First-principles data

adsorbate-free Si<sub>0.5</sub>Ge<sub>0.5</sub>(001)-(2×1) with its in-plane lattice constrained to that of Si (−2.0%), reaction Al (adatom) + Si (top layer) → Al (top layer) + Si (adatom) (an adatom's exchange into the top layer), in-plane supercell area 2.36 nm² by transition-state theory on r2SCAN+rVV10 (remark: not checked against measurements; one random arrangement of the alloy) → log10[k(400 °C)/s⁻¹] 3.1, log10[k(600 °C)/s⁻¹] 5.4, log10[k(800 °C)/s⁻¹] 6.9, log10[k(1000 °C)/s⁻¹] 7.9
Re (rhenium) (space group P6<sub>3</sub>/mmc), Ta diffusing by the vacancy mechanism, substitutional on the Re site, paired with V_Re by r2SCAN meta-GGA → Bader charge on Ta in the most stable configuration 1.19 e, local magnetic moment on Ta in the most stable configuration 0.0 μ_B, relaxation volume in the lowest-energy state -1.4 Å^3, shortest Ta-Re distance in the lowest-energy state 2.72 Å